DFT (r2SCAN) predicts that Bi1 Ge1 La1 Rh2 (space group P4/nmm, No. 129) has a reflectance (450 nm) of 44 %, a reflectance (550 nm) of 42 %, a reflectance (633 nm) of 44 % and a reflectance (650 nm) of 45 %.

DFT (r2SCAN) gives Pd3 V2 (space group I4/mmm, No. 139) a reflectance (450 nm) of 58 %, a reflectance (550 nm) of 59 %, a reflectance (633 nm) of 60 % and a reflectance (650 nm) of 60 %.

DFT (r2SCAN) predicts that Rh3 Sc2 Y3 (space group Cmcm, No. 63) has a reflectance (450 nm) of 49 %, a reflectance (550 nm) of 48 %, a reflectance (633 nm) of 50 % and a reflectance (650 nm) of 52 %.

DFT (r2SCAN) gives La2Pt4SnSb3 (space group P-4m2) a reflectance (450 nm) of 44 %, a reflectance (550 nm) of 51 %, a reflectance (633 nm) of 49 % and a reflectance (650 nm) of 48 %.

r2SCAN+rVV10 gives O1 Se1 V1 (space group P3m1, No. 156) a reflectance (450 nm) of 37 %, a reflectance (550 nm) of 41 %, a reflectance (633 nm) of 33 % and a reflectance (650 nm) of 32 %.

DFT (r2SCAN) predicts that Al3 La1 Zn1 (space group I-4m2, No. 119) has a reflectance (450 nm) of 62 %, a reflectance (550 nm) of 59 %, a reflectance (633 nm) of 58 % and a reflectance (650 nm) of 58 %.

DFT (r2SCAN) gives Ir1 Ni1 Sn2 (space group Pmma, No. 51) a reflectance (450 nm) of 47 %, a reflectance (550 nm) of 54 %, a reflectance (633 nm) of 57 % and a reflectance (650 nm) of 58 %.

DFT (r2SCAN) predicts that B4 Ti1 V1 (space group P6/mmm, No. 191) has a reflectance (450 nm) of 51 %, a reflectance (550 nm) of 52 %, a reflectance (633 nm) of 51 % and a reflectance (650 nm) of 51 %.